(0001) surface of β-Si<sub>3</sub>N<sub>4</sub> covered with NH<sub>2</sub> (6.0 nm⁻²) and NH (6.0 nm⁻²), reaction N-H* + Ge(OMe)4 → N-Ge(OMe)3* + MeOH (first ligand exchange), 1.50 nm² cell
functional: HSE06-D3(BJ)//r²SCAN+rVV10
E<sub>LUMO</sub> of the reacted slab vs. vacuum (any gas-phase product removed): -0.72 eV

α-cristobalite SiO2(101) with 4.9 single silanols per nm², reaction O-Ta(NMe2)4* + NH2 → O-Ta(NMe2)3(NMeCH2)* + NH3 (hydrogen abstraction by a radical; following O-H* + Ta(NMe2)5 → O-Ta(NMe2)4* + HNMe2; the grafted Ta is bonded to one O of the surface), 1.63 nm² cell
functional: HSE06-D3(BJ)//r²SCAN+rVV10
E<sub>LUMO</sub> of the reacted slab vs. vacuum (any gas-phase product removed): -1.59 eV

(110)-oriented Si with an otherwise H-saturated surface, reaction CH3* + H* → CH4(g) (recombinative desorption) at two top atoms that face each other across a trough (Si-CH3 and Ge-H), 1.25 nm² cell
functional: HSE06-D3(BJ)//r²SCAN+rVV10
remark: its k-points omit Γ, so the gap may be too wide
E<sub>LUMO</sub> of the reacted slab vs. vacuum (any gas-phase product removed): -3.82 eV

bare C-type (bixbyite) Y<sub>2</sub>O<sub>3</sub>(111), etch step *Y + *OH + HCl(g) → *Y-Cl + H2O(g) (HCl turning OH into H2O; once the site has reacted with 1 HCl), 1.94 nm² cell
functional: HSE06-D3(BJ)//r²SCAN+rVV10
slab LUMO energy vs. vacuum after reaction, with any gas-phase product removed: -2.32 eV

hydroxylated monoclinic HfO2(001), with 7.6 bridging OH per nm², reaction O-H* + O-Sn(NMe2)3* → (O)2Sn(NMe2)2* + HNMe2 (later ligand exchange; following O-H* + Sn(NMe2)4 → O-Sn(NMe2)3* + HNMe2; the grafted Sn is bonded to two O and one OH of the surface), 1.06 nm² cell
functional: HSE06-D3(BJ)//r²SCAN+rVV10
E<sub>LUMO</sub> of the reacted slab vs. vacuum (any gas-phase product removed): -1.35 eV